Ni5Ga2Sb(100) surface [I4/mmm, #139] (9.3 Å thin film) was studied in DFT (r2SCAN), where its work function equals 4.73 eV.

Within hybrid DFT (HSE06), a neutral Sr vacancy in SrIrIn6 [Pmma] (32-atom cell) is found to have a density of states within about 0.4 eV of the Fermi level of 0.263 states/eV per atom.

Cd6S2SeTe3 [Cm, #8] was studied in PET-OMat-S (machine-learned potential), where its formation energy equals -0.53 eV per atom.

FeMn3Co2Pt4 [Amm2, #38] was studied in DFT (PBEsol) (remark: not the ground state), where its formation energy equals -0.01 eV per atom.

Within hybrid DFT (HSE06), Zr substituting for V in VMo4 [R-3m] (1 in 7) (remark: doubtful) is found to have a substitution energy of 0.76 eV.

Pt2Te3 [R-3c, #167] was studied in DFT (r2SCAN), where its lattice constant a equals 6.916 Å and its lattice constant c equals 18.16 Å.

CoNi7 [P-6m2, #187] was studied in hybrid DFT (HSE06) (remark: doubtful: the run may have ended in a false, metastable or unconverged electronic or spin state), where its density of states within about 0.4 eV of the Fermi level equals 0.524 states/eV per atom, its spin polarisation near the Fermi level equals -63.83 % and its largest spin moment on one atom equals 2.310 μB.

Within DFT (PBEsol), Pt5Ag4 [I4/mmm, #139] is found to have a formation energy of 0.03 eV per atom.